First-principles data

We ran rev-vdW-DF2 on an ordered monolayer of the carboxylic acid C13H26O2 (R-COOH → RCOO* + ½ H2, R = dodecyl) on adsorbate-free θ-phase TaN(0001) with Ta as the top layer (molecules packed at 4.48 per nm², 1 to a cell) (remark: this kind of calculation missed its lab check; such tilts were far too large; a carboxylate has bent over, and binds through its carbon too) and found that its tilt of the tails from the surface normal is 40 degrees.
We ran HSE06 on r²SCAN geometries on a Ga atom (bonded to 4 O at 1.84 to 1.88 Å) in amorphous In-Ga-Zn oxide (In:Ga:Zn = 4:1:1) (defect-free, quenched sample 7) (remark: such values missed their lab check; a learned potential made the glass) and found that its quadrupole coupling C_Q of ⁷¹Ga is 12.7 MHz.